Compound & Symmetry & Method & Formation enthalpy [eV atom⁻¹] \\
\hline
Ti$_{4}$Cr$_{2}$Ge$_{5}$ & Ibam & r2SCAN meta-GGA & -0.49 \\